Crystal & Space group & Method & Remark & ΔE$_{mix}$ vs. R3 Rb$_{2}$InBiCl$_{6}$ and R3 Rb$_{2}$InBiBr$_{6}$ [meV/atom] \\
\hline
Rb2InBiBrCl5 & P1 & SOGGA11-X & doubtful: it includes the strain energy of another functional's geometry & -1.669 \\